RhAl (Pm-3m), randomly placed Si atoms on Al sites, 11.8 per 100 lattice sites, or 24% of the Al sites by r2SCAN on PBEsol geometries (remark: a cell changed shape, which a film might not allow) -> g(E$_{F}$), electronic density of states per atom at the Fermi level 0.42 states/(eV atom)
Nb3Al (Pm-3n), free-standing 0.63 nm diameter [111] nanowire, 16 atoms per repeat, as Al4Nb12 by PBEsol on rescaled r2SCAN geometries (remark: partly reconstructed from the ideal cut; functionals differ widely on its moments; its moments gain little, and may vanish with more k-points) -> Fermi-level density of states D(E$_{F}$) after broadening (E$_{F}$ lying in the energy gap) 0.380 states/(eV atom)
Ti (P63/mmc), free-standing 1.86 nm thick (0001) film, 8 atomic layers by r2SCAN (remark: magnetic here, unlike the bulk, perhaps spuriously; functionals differ widely on its moments) -> g(E$_{F}$), electronic density of states per atom at the Fermi level 0.813 states/(eV atom)
TiSi2 (Fddd), free-standing 1.28 nm diameter [001] nanowire, with a the shortest axis and c the longest, 78 atoms per repeat, as Ti26Si52 by RPBE on rescaled r2SCAN geometries (remark: partly reconstructed from the ideal cut; functionals differ widely on its moments) -> g(E$_{F}$), electronic density of states per atom at the Fermi level 0.367 states/(eV atom)
Ni2Al3 (P-3m1), free-standing 0.47 nm diameter [10-10] nanowire, 9 atoms per repeat, as Al5Ni4 by PBEsol on rescaled r2SCAN geometries (remark: partly reconstructed from the ideal cut; functionals differ widely on its moments; its moments gain little, and may vanish with more k-points) -> g(E$_{F}$), electronic density of states per atom at the Fermi level 0.784 states/(eV atom)
Ru (P63/mmc), randomly placed I atoms on Ru sites, 3.1 per 100 lattice sites by LDA on PBEsol geometries -> g(E$_{F}$), electronic density of states per atom at the Fermi level 0.82 states/(eV atom)
Os (P6$_{3}$/mmc), freestanding 0.65-nm-thick (0001)-oriented thin film, thickness: 3 atomic layers, adsorbate: F (ordered, top side only), coverage: 7.7 atoms/nm² by PBEsol on rescaled r2SCAN geometries -> electronic density of states D(E$_{F}$) per atom of the conducting material 0.577 states/(eV atom)
CoSi$_{2}$ (Fm$\bar{3}$m), randomly distributed substitutional Ar on Co sites, 2.9 defects per 100 lattice sites, i.e. 9% of the Co sublattice by LDA on PBEsol geometries (remark: many defects may have changed form on relaxing) -> g(E$_{F}$), electronic density of states per atom at the Fermi level 0.27 states/(eV atom)
NiAl (Pm$\bar{3}$m), randomly distributed substitutional Sn on Al sites, 25.0 defects per 100 lattice sites, i.e. 50% of the Al sublattice by LDA on PBEsol geometries (remark: the lattice partly rebuilt itself on relaxing; a cell changed shape, which a film might not allow) -> g(E$_{F}$), electronic density of states per atom at the Fermi level 0.35 states/(eV atom)
Os$_{2}$Al$_{3}$ (I4/mmm), freestanding NW (wire axis ∥ [100], D = 0.63 nm), 7 atoms/cell, cell formula Al$_{4}$Os$_{3}$ by PBEsol on rescaled r2SCAN geometries (remark: functionals differ widely on its moments) -> g(E$_{F}$), electronic density of states per atom at the Fermi level 1.08 states/(eV atom)
TaSi$_{2}$ (P6$_{2}$22), freestanding NW (wire axis ∥ [2$\bar{1}$$\bar{1}$0], D = 0.59 nm), 9 atoms/cell, cell formula Ta$_{3}$Si$_{6}$ by PBEsol + non-self-consistent spin-orbit coupling on rescaled r2SCAN geometries (remark: partly reconstructed from the ideal cut) -> g(E$_{F}$), electronic density of states per atom at the Fermi level 0.163 states/(eV atom)
CoAl (Pm$\bar{3}$m), Al lattice sites left vacant at random, starting from ferromagnetic order, with defects on 24% of aluminum positions, or 11.8 out of 100 sites in the crystal by PBEsol (remark: not fully relaxed) -> g(E$_{F}$), electronic density of states per atom at the Fermi level 0.74 states/(eV atom)